[MoCl₄(H₂O)₂]⁻(aq), octahedral structure, 2S + 1 = 4 by B3LYP-D4/C-PCM with no outer waters -> length of the shortest Mo–Cl bond 2.431 angstrom, longest Mo–Cl bond length 2.463 angstrom, Mo–OH₂ distance 2.231 angstrom